{"compound": "reaction Co(EtCp)2(g) + Si2Cl6(g) + 8 H2(g) → CoSi2(s) + 7 C2H4(g) + 6 HCl(g)", "method": "rev-vdW-DF2", "remark": "this method missed its lab check, putting depositions too far uphill", "ZPE-uncorrected reaction energy (electronic energies only) [eV]": 4.90, "thermodynamic driving force as ΔG of reaction at 200 °C, each gas at 1 bar [eV]": 2.32, "thermodynamic driving force as ΔG of reaction at 300 °C, each gas at 1 bar [eV]": 1.68, "thermodynamic driving force as ΔG of reaction at 400 °C, each gas at 1 bar [eV]": 1.07}
{"compound": "technetium-doped 2H-MoSe2 (P63/mmc) at a doping level of 6.7×10²⁰ atoms/cm³ (4.17% Mo-site substitution)", "system": "bulk, neutral dopants in a periodic supercell, pristine r2SCAN+rVV10 lattice constants, C2v site symmetry, SOC neglected", "method": "LAK on r2SCAN+rVV10 geometries", "remark": "not checked against measurements; another form is close in energy, and other methods may prefer it", "computed mean energy of the majority-spin in-gap impurity band above the valence band maximum [eV]": 0.59, "computed onset of the in-gap majority-spin impurity band (VBM set to zero) [eV]": 0.45, "computed in-gap impurity band (IB) upper edge for majority spin (VBM = 0) [eV]": 0.66, "in-gap impurity band filling (majority spin) [%]": 100, "Tc character of the majority-spin in-gap impurity band [%]": 28, "fraction of the majority-spin in-gap impurity band localized on the nearest neighbors of Tc [%]": 14}
{"compound": "H-covered cubic TaN(100) at a coverage of 10.4 H atoms/nm², starting from the clean surface", "system": "lateral cell area of 0.77 nm²", "method": "rev-vdW-DF2//r2SCAN+rVV10", "remark": "a rebuilt layer, which a real surface needn't reach; the slab may be too thin; the starting surface has a lower form", "E_vac − E_F [eV]": 4.02, "change in surface work function compared with the surface before modification [eV]": 0.51}
{"compound": "O_i in a-In-Ga-Zn-O (In:Ga:Zn = 2:1:3)", "system": "at a site where it rests at charge 0 as a peroxide ion, with O bonded to Zn at 1.98 Å, Zn at 2.06 Å, Zn at 2.07 Å, and O bonded to Zn at 1.92 Å, In at 2.20 Å", "method": "HSE06", "remark": "a learned potential made the glass; not checked against measurements, and a related check on crystals missed; one site in one model", "(0/2-) thermodynamic transition level above the valence band edge [eV]": 1.43}
{"compound": "N2OSi2", "system": "lattice N atom given an initial recoil energy, Si2N2O-type structure (a > b > c), 3 Si neighbours, 200 atoms, 0 K, knock-on launched ≈3° from [001], 63° off the nearest bonded-neighbour direction, 0.2 Å impact parameter with the N atom 4.8 Å ahead, single 61.6 eV recoil", "method": "r2SCAN molecular dynamics", "number of nitrogen vacancies remaining": 0.00, "number of oxygen vacancies remaining": 1, "number of silicon vacancies remaining": 0.00, "number of surviving interstitials, off-site atoms and antisites": 2, "number of same-species replacements": 2, "final PKA displacement [angstrom]": 3.1}
{"compound": "alpha-quartz O2Si", "space_group": "P3221", "system": "complex of zirconium substituting for silicon and sulfur substituting for oxygen, total spin moment of 0 μB in the +2 charge state and 1 μB in the +1 charge state, with a metastable structure in the +2 charge state", "method": "HISS", "remark": "it has rearranged away from the named sites; a lower electronic state was found; one vibration describes it poorly; such values missed their lab check", "electron–phonon coupling strength (Huang–Rhys factor) in charge state +2, from the geometry of charge state +1": 55, "1D effective phonon energy ħΩ, charge +2, +2/+1 CCD [meV]": 41, "electron–phonon coupling strength (Huang–Rhys factor) in charge state +1, from the geometry of charge state +2": 180, "1D effective phonon energy ħΩ, charge +1, +2/+1 CCD [meV]": 21, "full width at half maximum of the emission band at 0 K for electron capture at charge +2 [eV]": 0.79}
{"compound": "reaction Rh(EtCp)(cod)* → Rh(cyclo[CCH2CH2CHCHCH2CH2CH])(EtCp)* + H* on Rh(100)", "system": "cod: 1,5-cyclooctadiene", "method": "optB88-vdW//rev-vdW-DF2", "remark": "the same calculation in rev-vdW-DF2 missed its lab check; the path may rise further; only an estimate, as no saddle converged; further bonds break past the saddle", "apparent activation barrier, referenced to the gas-phase reactant [eV]": -1.87}
{"compound": "loss of adsorbed cyclo[CH2CH2CHCHCH2CHCHCH] from adsorbed Ir(cyclo[CH2CH2CHCHCH2CHCHCH])(MeCp), leaving adsorbed Ir(MeCp), on Ir(100)", "method": "optB88-vdW//rev-vdW-DF2", "remark": "the same calculation in rev-vdW-DF2 missed its lab check; an adsorbate's ring lies on the surface, and has nearly left its metal; close to its periodic image, so may depend on the cell's size; DFT didn't follow the whole path", "activation energy from the adsorbed reactant [eV]": 1.04}
{"compound": "MgO", "system": "complex of a magnesium vacancy defect and aluminum substituting for magnesium, minimum-energy configuration at every charge state", "method": "HSEsol", "remark": "not checked against measurements", "relaxation volume in charge state +1 with the Fermi level at the valence band maximum [Å3]": -2.2, "V_rel (q = +1, E_F = CBM) [Å3]": 7.9}
{"compound": "adsorbate-free W(110)", "system": "I atom (in I3Ti; bonded to Ti, and to W of the surface) of reacted TiI4 (split into I3Ti (on W) and I (on W)), adsorbed at an areal density of 0.88/nm²", "method": "RPBE ΔSCF on r2SCAN+rVV10 geometries", "remark": "its lab check passed, but had no case like this; other products may be lower", "I 3d5/2 binding energy (referenced to the Fermi level, calibrated to one measured line) [eV]": 619.84}
{"compound": "monoclinic (P21/c) HfO2 with Mg on 6.25% of the cation sites and Nb on 12.5% of the cation sites", "system": "stress-free, one quasi-random Hf26Nb4Mg2O64 cell", "method": "LDA", "mean static dielectric constant at fixed strain": 18.8, "smallest principal value of ε_r^S (static)": 15.3, "intermediate principal static dielectric constant at constant strain": 19.5, "largest principal static dielectric constant at fixed strain": 21.5}
{"compound": "2D PbGeSSe sheet with the SnS prototype structure, Ge and S on the upper face and Pb and Se on the lower face", "system": "geometry optimization started from a polar phase", "method": "HSE06 on r2SCAN+rVV10 geometries", "remark": "not checked against measurements; another form is lower than the polar one", "computed bandgap [eV]": 1.60}